Computed values

compound  space group  case  method  remark  result
Nb6MoPd  I4/mmm  -  vdW-DF-cx  doubtful: it includes the strain energy of another functional's geometry  formation enthalpy -0.1 eV per atom
C2Cl6Zn  P21/c  at 2 GPa  DFT-LDA  -  conduction-band effective mass 1.01 m0
Nb2IrAl5  C2/m  -  DFT (PBEsol)  -  density of states N(E) averaged over approximately E_F ± 0.2 eV 0.560 states/eV per atom
Fe4ZnGaN2  P-6m2  -  PBEsol+DMFT  -  largest screened d-shell local moment in the paramagnetic phase 1.273 μ_B; highest instantaneous on-site magnetic moment of the d electrons 2.144 μ_B; mass enhancement factor 2.513